First-principles data

Crystal	Symmetry	Case	Functional	Remark	Result
amorphous InGaZnO4 with 6.9 OH per nm²	-	band of the Zn-C stretch of CH2 bonded to C and Zn (mixed with the Ga-O stretch of O bonded to Ga, In and Zn; one mode per cell) at the reacting site before the step O-H* + O-ZnEt* → (O)2Zn* + C2H6 (earlier: ZnEt2 binds at O-H and loses Et as C2H6), 1.2 nm² cell	PBEsol	not checked against measurements; one small patch, and a learned potential made the glass	infrared intensity (per cell, field normal to the surface) 4.1 km/mol
AlH3Cl* → AlH2Cl* + H* step on Al-terminated D0₂₃-ZrAl3(110)	-	-	rev-vdW-DF2	this method missed its lab check	activation barrier from the adsorbed reactant 0.07 eV
orthorhombic GeSe	-	point defect Cl_Se	HSE06	a charge may not be stable; this method missed its lab check	transition level below conduction band (+1/-1) 0.09 eV
α-cristobalite SiO2(101) with 4.9 single silanols per nm²	-	etch step (*O)3Si(NH2) + HF(g) + H2O(g) → (*O)2SiF(NH2) + *OH + H2O(g) (HF breaking the Si-O back bond, with H2O as the proton's relay), 1.63 nm² cell	rev-vdW-DF2//r2SCAN+rVV10	not checked against measurements; a proton is already shared or passed in the adsorbed state; other bonds change too	co-adsorption energy of both molecules before reaction (negative if bound) -1.53 eV
SiCl4* → SiCl3* + Cl* on the Ni-terminated (100) surface of δ-Ni2Si (b < a < c setting) with 3.8 SiCl/nm² preadsorbed	-	1.05 nm² cell	RPBE//rev-vdW-DF2	any barrier to entering the layer is left out; the saddle is mainly another motion than the bond's breaking	energy of the transition state relative to the gas-phase reactant 1.03 eV
4H-SiC	P63mc	P on C's site next to interstitial O, 4H polytype, charge 0, spin 1/2, on the quasi-cubic site of C, about C1 symmetry, nucleus: C with 4 Si at 1.87 to 1.89 Å, 4.44 Å from the atom with the most spin	r2SCAN on HSE06 geometries	this charge is never the stable one; probably depends on the cell's size; sensitive to the k-mesh; in a test radical the isotropic part was over 25% off the all-electron value	isotropic ¹³C hyperfine coupling a 38.8 MHz; axial ¹³C hyperfine coupling b (A∥ = a + 2b) 0.64 MHz
transition state for the insertion reaction SiBr4 + SiHCl → SiHBrClSiBr3 in the gas phase	-	singlet path	ωB97X-D3(BJ)	-	magnitude of the imaginary frequency 203 cm-1; total Hirshfeld charge on the first reactant's atoms 0.04 e
Nb2O5 in non-crystalline form	-	reaction Nb-O + HF → Nb-F + H-O of one molecule with one Nb-O bond, at one 1.83 Å bond picked as typical, with the attacked Nb bonded to 5 O, and the leaving O to 2 Nb at an angle of 136° to the bond	transition-state theory on r2SCAN+rVV10	not checked against measurements; a learned potential made the glass; other bonds change too; the search is unsure in glasses with a metal; the attacked bond doesn't fully break; a higher saddle may lie on the way; no tunnelling or back reaction	log10 of the rate constant in s⁻¹ (once the molecule is beside the bond, 400 °C) 5.7; log10 of the rate per bond in s⁻¹ (in equilibrium with the gas at 1 bar, 400 °C) 3.1; log10 of the rate constant in s⁻¹ (once the molecule is beside the bond, 900 °C) 8.4; log10 of the rate per bond in s⁻¹ (in equilibrium with the gas at 1 bar, 900 °C) 4.2